Task: estimate the HSE06 hybrid DFT result for Na interstitial near the SiO2/Si3N4 interface (1.6 Å into the amorphous SiO2 from interface 2, bonded to 3 O at charge +1, Fermi level at the VBM of amorphous Si3N4, against bcc Na) (remark: one site in one model; a hybrid's energy for a metal is a doubtful reference; not checked against measurements).
Answer: formation energy for a defect charge of +1 -3.27 eV

Q: What does RPBE ΔSCF on r2SCAN+rVV10 geometries give for a Si atom (in SiH3; bonded to 3 H, and to 4 Cu of the surface; one of 2 alike) of reacted Si2H6 (split into 2 × SiH3 (on Cu)) on adsorbate-free Cu(100) (surface coverage 0.99 nm⁻²) (remark: its lab check passed, but had no case like this; other products may be lower)?
A: The BE(Si 2p3/2) relative to the Fermi edge with single-line experimental calibration is 100.01 eV.

Task: estimate the LAK on r2SCAN geometries result for an O atom (bonded to 2 In and 2 Zn; 3.80 Å from the defect) at an O vacancy (charge 0; the missing O was bonded to 1 Ga and 3 Zn; nearest metals Zn at 1.2 Å, Ga at 1.9 Å, Zn at 2.3 Å, Zn at 2.6 Å and Zn at 3.6 Å) in amorphous mixed oxide of indium, gallium and zinc in the atomic proportions 2:1:2 (remark: such values missed their lab check; a learned potential made the glass).
Answer: oxygen-17 quadrupolar coupling C_Q -1.21 MHz

Q: What does HSE06 hybrid DFT give for an Os(Si) center in 4H-silicon carbide (4H polytype, charge -1, spin 1/2, on the hexagonal site of Si, about Cs symmetry, nucleus: Si with 4 C at 1.88 to 1.90 Å, 3.09 Å from the atom with the most spin, mean of 2 alike) (remark: the isotropic part lacks core polarization)?
A: The ²⁹Si isotropic hyperfine coupling constant is -14.0 MHz and the ²⁹Si anisotropic hyperfine parameter b (with A∥ = a + 2b) is -0.91 MHz.

Task: estimate the LAK on r2SCAN geometries result for an O atom (bonded to 1 In, 1 Ga and 1 Zn; 2.78 Å from the defect) at interstitial H (charge -1; as H on metal; nearest metals Ga at 1.8 Å, In at 1.9 Å, Ga at 2.8 Å, Ga at 3.0 Å and Zn at 3.2 Å) in amorphous mixed oxide of indium, gallium and zinc in the atomic proportions 1:4:1 (remark: such values missed their lab check; a learned potential made the glass; usually not the lowest form at this charge).
Answer: oxygen-17 quadrupolar coupling C_Q 4.60 MHz

Task: estimate the r2SCAN+rVV10 result for a parallel-plate capacitor of wurtzite-type Al0.67Sc0.33N(0001) with both Mo(110) plates grounded (8 cation planes thick, ordered alloy with zigzag chains of the rarer cation, bcc Mo strained to fit the film, single domain, with 1/3 F added for each outermost cation at its top interface, polarized toward the top interface, planes counted from the interface that the polarization points away from) (remark: not checked against measurements).
Answer: layer-resolved out-of-plane cation–anion polar shift (cation layer 1) 0.54 Å, layer-resolved out-of-plane cation–anion polar shift (cation layer 2) 0.51 Å, layer-resolved out-of-plane cation–anion polar shift (cation layer 3) 0.51 Å, layer-resolved out-of-plane cation–anion polar shift (cation layer 4) 0.52 Å, layer-resolved out-of-plane cation–anion polar shift (cation layer 5) 0.52 Å and layer-resolved out-of-plane cation–anion polar shift (cation layer 6) 0.51 Å

Q: What does r2SCAN meta-GGA give for oxygen vacancy in amorphous Ga–Zn–O (Ga:Zn = 1:2) (remark: a learned potential made the glass; not checked against measurements; the RPA puts such levels lower in energy)?
A: The standard deviation of the ε(+2/0) transition level across defect sites is 0.28 eV.

Task: estimate the r2SCAN on HSE06 geometries result for Ga(Si)-S(Si) in diamond cubic silicon (#227) (charge 0, spin 1/2, about C3v symmetry, nucleus: Si with 4 Si at 2.35 to 2.36 Å, 3.86 Å from the atom with the most spin, mean of 3 alike) (remark: probably depends on the cell's size).
Answer: site spin magnetisation (Voronoi-cell integration) 0.009 electrons

Q: What does HSE06 hybrid DFT give for a Fe(Zr) center in monoclinic zirconia (spin state with total moment 5 μB for defect charge -1 and 4 μB for defect charge -2)?
A: The mass-weighted structural difference ΔQ = (Σ m_i ΔR_i²)^½ between charge states -1 and -2 is 1.51 amu^½ Å and the peak atomic displacement for the -1/-2 charge-state pair is 0.16 Å.

Q: What does HSE06 hybrid DFT give for a Zn(i) center in rhombohedral barium titanate (remark: a lower state may be missing; this method missed its lab check on levels)?
A: The ZPL for capture of a valence-band hole (initial charge state +1) is 3.44 eV, the d_FC (hole capture, initial charge state +1) is 1.08 eV, the mean phonon energy E_ph for capture of a hole by the +1 charge state is 78 meV, the Huang–Rhys factor S (lower bound, hole capture, q = +1) is 13.7, the classical energy barrier for hole capture by multiphonon emission at charge +1 is 1.30 eV and the emission peak energy for radiative hole capture in charge state +1 is 2.36 eV.

Task: estimate the rev-vdW-DF2 result for the SiI3 adsorbate on the CoSi(100) slab with mixed Co–Si termination and a pre-existing O adlayer of 7.7 atoms/nm² (simulation cell of 1.17 nm² in the surface plane) (remark: the surface itself rearranges; the layer rearranges into a lower form than its reference; the layer has a lower arrangement that the search missed).
Answer: net QTAIM charge on the adsorbate 0.12 e and ΔΦ_ads -0.18 eV

Task: estimate the r2SCAN meta-GGA result for Zr_Al near the a-ZrO2/a-Al2O3 interface (1.0 Å into the amorphous Al2O3 from interface 1, at a site bonded to 5 O, Fermi level at the VBM of amorphous ZrO2, against hcp Zr and fcc Al) (remark: one site in one model; not converged with the cell's size; not checked against measurements).
Answer: formation energy for a defect charge of -1 4.19 eV

Task: estimate the RPBE//rev-vdW-DF2 result for the reaction Rh(CO)2* → Rh(CO)* + CO* on Al/Rh-terminated RhAl(110) precovered with 11.9 Al per nm² (1.01 nm² cell) (remark: the surface itself rearranges; the barrier may be too high, as the path starts above the reactants' lowest state).
Answer: activation energy of the reverse reaction from the separately adsorbed products 0.86 eV

Task: estimate the HSE06 hybrid DFT result for Hf(Ga)-Zn(Ga) in β-gallium oxide (charge +1, spin 1/2, on the Ga site with 4 O at a mean 1.84 Å and the Ga site with 6 O at a mean 2.00 Å, about C1 symmetry, nucleus: Ga with 6 O at 1.92 to 2.06 Å, 2.02 Å from the atom with the most spin) (remark: the isotropic part lacks core polarization).
Answer: ⁶⁹Ga A-tensor eigenvalue of least magnitude -48.4 MHz, gallium-69 hyperfine parameter along the principal axis of second-strongest coupling -48.5 MHz and ⁶⁹Ga A-tensor eigenvalue of largest magnitude -48.9 MHz

Q: What does r2SCAN meta-GGA give for a Ga atom (with a share of the trapped electrons; neighbours O at 1.89, 1.90 and 1.90 Å; nearest metal Zn at 2.65 Å; 2.68 Å from the defect) at interstitial H (charge -1; as a hydroxyl; nearest metals In at 2.6 Å, In at 2.6 Å, Ga at 2.7 Å, In at 2.7 Å and Ga at 3.0 Å) in amorphous mixed oxide of indium, gallium and zinc in the atomic proportions 3:2:1 (remark: a learned potential made the glass; it may ionize in a larger cell; metals trap two of the electrons, and in HSE06 such forms are almost never as stable as charge +1)?
A: The defect-induced increase in the s-electron population of the atom's sphere is 0.13.

Q: What does HISS give for interstitial H near the interface of HfO2/SiO2 on Si(001) (2.8 Å into the amorphous SiO2 from interface 3, the second interface of SiO2 with HfO2, bonded to 1 O at charge +1, bonded to 1 Hf at charge -1, Fermi level at the VBM of Si, against H2 molecules) (remark: one site in one model; not checked against measurements)?
A: The formation energy for a defect charge of +1 is -0.28 eV and the formation energy for a defect charge of -1 is 1.48 eV.